DFT results

Compound & System & Functional & Remark & Result \\
\hline
SnS-type PbSnTe$_2$ monolayer with upper Sn–Te and lower Pb–Te sublayers, uncharged 180° domain wall & started on a row with a lower metal, two walls per 10 cells & r2SCAN+rVV10 & not checked against measurements; the walls overlap; the wall may be at a saddle, and functionals differ widely & domain-wall energy per unit length (negative when stripes are favoured) 6.15 meV/Å; maximum polar displacement within a domain as a fraction of the single-domain value 0.70 \\
uncharged 180° wall between polar domains in SnS-structured monolayer GeS & at +4% strain along the armchair axis with the other axis held, started between two rows, two walls per 10 cells & DFT-LDA & not checked against measurements; the wall may be at a saddle, and functionals differ widely & domain-wall energy per unit length (negative when stripes are favoured) 87.68 meV/Å; domain-wall width from the steepest row-to-row gradient 4.0 angstrom; maximum polar displacement within a domain as a fraction of the single-domain value 0.99 \\